Q: What does PET-MAD-S 1.6 (machine-learned potential) give for the (100) surface plane of Pt2AuGa2 (P4/mbm) (7.4 Å thick film)?
A: The surface energy is 1.3 J/m².

Q: What does AM05 give for TaAlN2 (P3m1)?
A: The density of states within about 0.2 eV of the Fermi level is 0.497 states/eV per atom and the mean Fermi velocity is 3.186 10⁵ m/s.

Q: What does BEEF-vdW give for Pb_{Si} (4-fold site) in La2Pt4AlSi3 (C222) (on 1 of 9 sublattice sites)?
A: The density of states within about 0.4 eV of the Fermi level is 0.535 states/eV per atom.

Q: What does HSE06 give for a neutral Te vacancy (site 4 of 4) in a sheet of Ga6Te4SeS (60-atom cell)?
A: The height between the outermost atoms is 5.742 Å, the mean outward shift of the defect site's first shell of neighbours is -0.256 Å and the largest shift of a host atom is 0.639 Å.

Task: estimate the TPSSh result for a neutral P vacancy (site 3 of 3) in InGa6P7 (R3) (28-atom cell) (remark: doubtful).
Answer: net spin moment of the cell 0.500 μB and largest spin moment on one atom 0.050 μB

Task: estimate the MACE-MPA-0 (machine-learned potential) result for the (010) surface plane of SrS3 (Aea2) (16.1 Å thick film).
Answer: surface energy 0.2 J/m²

Task: estimate the HSE06 result for a neutral Sr vacancy in SrVP2O8 (C2/m) (48-atom cell) (remark: doubtful).
Answer: theoretical widest gap near the Fermi level 1.171 eV

Task: estimate the PET-OMAD-S (machine-learned potential) result for Si_{Pd} in Pd (Fm-3m) (on 1 of 27 sublattice sites).
Answer: substitution energy -2.0 eV